Calculated properties

| Compound | Symmetry | System | Theory | Remark | Result |
|---|---|---|---|---|---|
| CuAu2(0001) | P-3m1, trigonal | film thickness 13.3 Å | WC | - | electronic density of states near the Fermi level (within about 0.2 eV) 0.291 states/eV per atom |
| TaZrC2(10-10) | R-3m, rhombohedral | film thickness 3.7 Å | GGA-PBEsol | - | electronic density of states near the Fermi level (within about 0.2 eV) 0.351 states/eV per atom |
| magnesium oxide(1 0 0) | P4_2/mnm, tetragonal | film thickness 8.3 Å | GGA-PBE | - | average nearest-neighbor distance ⟨dNN⟩ 1.906 Å; slab thickness between the outermost nuclei 5.776 Å; minimum interatomic distance 1.869 Å |
| BiSb3Se6 | R3m, rhombohedral | - | revTPSS | doubtful: it includes the strain energy of another functional's geometry | formation energy per atom -0.30 eV/atom |